At the HSE06-D3(BJ)//r2SCAN+rVV10 level, the reaction O-H* + Hf(MeCp)2Me(OMe) → O-Hf(MeCp)2(OMe)* + CH4 (Hf(MeCp)2Me(OMe) = methoxo(methyl)bis(methylcyclopentadienyl)hafnium) at a full inhibitor layer of trimethoxy(propyl)silane (bound by Si(nPr)(OMe)3 + H* → SiC5H13O2* + CH4O; 2.8 per nm²) on amorphous SiO2 surface with an OH density of 4.1 nm⁻² (1.45 nm² cell) (remark: not checked against measurements; a structure isn't fully relaxed; from a constrained structure, not a true saddle; one patch of a glass that a learned potential made; the slab has a lower form) shows an energy of the transition state with respect to the separated reactants of 3.75 eV, an activation barrier from the adsorbed state of 4.50 eV and a shift of the transition-state energy by the inhibitor, inhibited less uninhibited surface, each at its best site of 4.55 eV.
According to rev-vdW-DF2 on r2SCAN+rVV10 geometries, the reaction Si-C + H2 → Si-H + H-C of one molecule with one Si-C bond in H-free amorphous silicon oxycarbide with 9 at.% C (Si42C10O64 model) (at one 1.89 Å bond picked as typical, with the attacked Si bonded to 3 O and 1 C, and the leaving C to 4 Si at angles of 107°, 114° and 117° to the bond) (remark: barely checked against measurements; the glass is a bond-switching model; other bonds change too; probably about 0.2 eV too low, to judge by coupled cluster on molecules) has a relative TS energy ΔETS (w.r.t. the gas-phase reactant and guest-free glass) of 3.17 eV and a ΔE‡ relative to the molecule's lowest minimum beside the bond of 3.32 eV.
At the optB88-vdW//r2SCAN+rVV10 level, the reaction [C2H3O2]* + Mo(cht)(CO)3 → [C2H3O2]Mo(cht)(CO)2* + CO (Mo(cht)(CO)3 = tricarbonyl(cycloheptatriene)molybdenum) at a full inhibitor layer of acetic acid (bound by AcOH → C2H3O2* + ½ H2; 7.4 per nm²), less one molecule per cell, on bare W(110) slab (1.48 nm² cell) (remark: not checked against measurements; a lower path may exist; from a constrained structure, not a true saddle) shows an energy of the transition state with respect to the separated reactants of 1.72 eV and an activation barrier from the adsorbed state of 2.37 eV.
According to HSE06-D3(BJ)//r2SCAN+rVV10, the reaction O-H* + Ru(tmm)(CO)3 → O-Ru(CO)3(tmm·H)* (Ru(tmm)(CO)3 = tricarbonyl(trimethylenemethane)ruthenium) at a full inhibitor layer of bis(dimethylamino)dimethylsilane (bound by SiMe2(NMe2)2 + H* → SiC4H12N* + C2H7N; 3.1 per nm²), less one molecule per cell, on amorphous Ta2O5 with 4.7 OH per nm² (1.27 nm² cell) (remark: not checked against measurements; from a constrained structure, not a true saddle; one patch of a glass that a learned potential made; the slab has a lower form) has an energy of the transition state with respect to the separated reactants of 0.68 eV, an activation barrier from the adsorbed state of 1.24 eV and a shift of the transition-state energy by the inhibitor, inhibited less uninhibited surface, each at its best site of 0.55 eV.
According to optB88-vdW//r2SCAN+rVV10, the reaction Ru(chd)(CO)3 → C9H7O3Ru* + H* (by C-H scission, on the surface's metal atoms; Ru(chd)(CO)3 = tricarbonyl(1,3-cyclohexadiene)ruthenium) at a full inhibitor layer of acetylacetone (enol) (bound by Hacac → C5H7O2* + ½ H2; 3.4 per nm²), less one molecule per cell, on bare (100) face of TiN (1.78 nm² cell) (remark: not checked against measurements; from a constrained structure, not a true saddle) has an energy of the transition state with respect to the separated reactants of 1.62 eV and a shift of the transition-state energy by the inhibitor, inhibited less uninhibited surface, each at its best site of 1.79 eV.
According to rev-vdW-DF2//r2SCAN+rVV10, the reaction N-H* + HfCpCl3 → N-Hf(C5H5)Cl2* + HCl (HfCpCl3 = trichloro(cyclopentadienyl)hafnium) at a full inhibitor layer of acetylacetone (enol) (bound by Hacac + NH2* → C5H7O2* + NH3; 3.4 per nm²), less one molecule per cell, on amorphous Si3N4 with 4.3×10¹⁴ cm⁻² NH2 and 4.3×10¹⁴ cm⁻² NH (1.16 nm² cell) (remark: not checked against measurements; from a constrained structure, not a true saddle; its edge-sharing tetrahedra may be unusually reactive; one patch of a glass that a learned potential made; the slab has a lower form) has an energy of the transition state with respect to the separated reactants of 1.40 eV, an activation barrier from the adsorbed state of 2.32 eV and a shift of the transition-state energy by the inhibitor, inhibited less uninhibited surface, each at its best site of 1.89 eV.
At the RPBE//r2SCAN+rVV10 level, the reaction RuO4 → RuO3* + O* on (2×2) oxygen-covered Ru(0001) surface (¼ ML in threefold hcp sites) (1.01 nm² cell) (remark: r2SCAN+rVV10 missed its lab check on barriers; its electronic state is in doubt) shows an energy of the transition state with respect to the separated reactants of -1.00 eV.
At the r2SCAN+rVV10 level, the reaction O-H* + HfI4 → O-HfI3* + HI at a full inhibitor layer of trimethoxy(propyl)silane (bound by Si(nPr)(OMe)3 + H* → SiC5H13O2* + CH4O; 2.5 per nm²) on amorphous HfO2 surface with an OH density of 6.7 nm⁻² (1.19 nm² cell) (remark: not checked against measurements; an unconfirmed saddle; one patch of a glass that a learned potential made) shows an energy of the transition state with respect to the separated reactants of 0.24 eV, an activation barrier from the adsorbed state of 0.78 eV and a shift of the transition-state energy by the inhibitor, inhibited less uninhibited surface, each at its best site of 2.38 eV.
According to HSE06-D3(BJ)//r2SCAN+rVV10, the reaction [C4H9O3P]H* + HfCl4 → [C4H9O3P]HfCl3* + HCl at a full inhibitor layer of butylphosphonic acid (bound by BuPO3H2 + H* → PC4H10O3* + H2; 5.1 per nm²) on H-terminated Si(100)-(2×1), one H per surface dimer atom (1.18 nm² cell) (remark: not checked against measurements; from a constrained structure, not a true saddle; the products lie above the transition state) has an energy of the transition state with respect to the separated reactants of 1.46 eV.
At the rev-vdW-DF2 on r2SCAN+rVV10 geometries level, the reaction Al-O + H2S → Al-SH + H-O of one molecule with one Al-O bond in Al2O3 in non-crystalline form (at one 1.82 Å bond picked as typical, with the attacked Al bonded to 5 O, and the leaving O to 3 Al at angles of 118° and 132° to the bond) (remark: barely checked against measurements; a learned potential made the glass; other bonds change too; probably about 0.2 eV too low, to judge by coupled cluster on molecules; the search is unsure in glasses with a metal; the attacked bond doesn't fully break; includes a lasting rearrangement of the glass) shows a relative TS energy ΔETS (w.r.t. the gas-phase reactant and guest-free glass) of 4.46 eV.
At the r2SCAN+rVV10 level, the reaction HfCl4 → HfCl3* + Cl* at a full inhibitor layer of butanethiol (bound by BuSH → C4H9S* + H*; 4.4 per nm²), less one molecule per cell, on bare NiSi(010) surface, indexed in Pnma with b as the shortest axis (1.13 nm² cell) (remark: not checked against measurements; a higher saddle may lie on the way; other bonds change too; the reference layer relaxed to a lower form; the slab has a lower form) shows an energy of the transition state with respect to the separated reactants of -0.47 eV, an activation barrier from the adsorbed state of 0.92 eV and a shift of the transition-state energy by the inhibitor, inhibited less uninhibited surface, each at its best site of 1.27 eV.
According to r2SCAN+rVV10, the reaction O-H* + Ru(EtCp)2 → O-Ru(EtCp)* + EtCpH (Ru(EtCp)2 = bis(ethylcyclopentadienyl)ruthenium) at a full inhibitor layer of butylphosphonic acid (bound by BuPO3H2 + OH* → PC4H10O3* + H2O; 1.4 per nm²) on native oxide of tungsten, modeled as amorphous WO3 with 4.1 OH per nm² (1.46 nm² cell) (remark: not checked against measurements; from a constrained structure, not a true saddle; one patch of a glass that a learned potential made) has an energy of the transition state with respect to the separated reactants of 0.22 eV and a shift of the transition-state energy by the inhibitor, inhibited less uninhibited surface, each at its best site of 0.34 eV.